Calculated properties

Ge(001)-(2×1) with no spectator adsorbates around the reaction site, reaction CH3* + H* → CH4(g) (recombinative desorption) at neighbouring atoms of two dimers in one row (Ge-CH3 and Sn-H), A = 2.56 nm² per surface cell
functional: r²SCAN+rVV10
ZPE contribution to the activation energy: -0.08 eV
difference in zero-point energy between the separated products and the reactant state (products minus reactant): 0.04 eV